r2SCAN run on HZO (HfZrO₄) (No. 7), (001) plane strained biaxially by +1% finished: lattice constant a = 5.130 Å, lattice constant b = 5.102 Å, lattice constant c = 5.231 Å, density = 8.095 g/cm³, mean distance to the nearest neighbour = 2.074 Å, shortest distance from Zr to its first shell of neighbours = 2.044 Å